Computed values

orthorhombic Li3AlF6; r²SCAN; ε∞: 1.93; ε_ionic: 5.27; refractive index (RI): 1.39; n_max − n_min: 0.009; reflectance in the transparent region below the gap: 0.027; clamped-ion polarisability: 5.30 Å³ per formula unit; vs measured: refractive index = 1.3714
orthorhombic Sb2O3 (space group Pccn, #56); r²SCAN; ε∞: 4.77; refractive index (RI): 2.19; n_max − n_min: 0.197; reflectance in the transparent region below the gap: 0.138; clamped-ion polarisability: 11.4 Å³ per formula unit; maximum polar-mode LO frequency ωLO: 714 cm-1; vs measured: refractive index = 2.35 (orthorhombic, at 589 nm), size of the birefringence = 0.17 (valentinite, single crystal)
double perovskite Ba2InTaO6; r²SCAN; ε∞: 4.34; ε_ionic: 21.7; refractive index (RI): 2.08; n_max − n_min: 0.000; reflectance in the transparent region below the gap: 0.124; clamped-ion polarisability: 18.0 Å³ per formula unit
tetragonal CuAlSnSe4 (space group I-4, #82); HSE; ε∞: 7.25; refractive index (RI): 2.69; n_max − n_min: 0.063; reflectance in the transparent region below the gap: 0.210; clamped-ion polarisability: 27.7 Å³ per formula unit
tetragonal Cs2MgH4 (space group I4/mmm, #139); HSE; ε∞: 3.37; refractive index (RI): 1.84; n_max − n_min: 0.059; reflectance in the transparent region below the gap: 0.087; clamped-ion polarisability: 14.4 Å³ per formula unit
weissbergite (TlSbS2); HSE; ε∞: 8.74; refractive index (RI): 2.96; n_max − n_min: 0.562; reflectance in the transparent region below the gap: 0.244; clamped-ion polarisability: 18.4 Å³ per formula unit; vs measured: electronic permittivity = 10.732 (300 K, refractive index dispersion)
monoclinic KPrGeSe4 (space group P21, #4); r2SCAN and r2SCAN+rVV10; ε∞: 5.40; ε_ionic: 4.79; refractive index (RI): 2.32; n_max − n_min: 0.341; reflectance in the transparent region below the gap: 0.159; clamped-ion polarisability: 29.0 Å³ per formula unit
Li2CoW2O8 (space group P-1); HSE; ε∞: 4.21; refractive index (RI): 2.05; n_max − n_min: 0.113; reflectance in the transparent region below the gap: 0.119; clamped-ion polarisability: 16.8 Å³ per formula unit
trigonal SrCd2Sb2 (space group P-3m1, #164); HSE; ε∞: 12.1; refractive index (RI): 3.47; n_max − n_min: 0.216; reflectance in the transparent region below the gap: 0.306; clamped-ion polarisability: 28.4 Å³ per formula unit
orthorhombic BaAgP3O9 (space group P212121, #19); r²SCAN; ε∞: 2.67; ε_ionic: 4.16; refractive index (RI): 1.63; n_max − n_min: 0.007; reflectance in the transparent region below the gap: 0.058; clamped-ion polarisability: 17.3 Å³ per formula unit
LuGaO3 (space group P63/mmc); HSE; ε∞: 3.72; refractive index (RI): 1.93; n_max − n_min: 0.018; reflectance in the transparent region below the gap: 0.100; clamped-ion polarisability: 6.76 Å³ per formula unit
orthorhombic SrLa2TiN4 (space group Cmcm, #63); r²SCAN (remark: has imaginary modes); ε∞: 7.04; refractive index (RI): 2.65; n_max − n_min: 0.106; reflectance in the transparent region below the gap: 0.205; clamped-ion polarisability: 22.6 Å³ per formula unit; maximum polar-mode LO frequency ωLO: 802 cm-1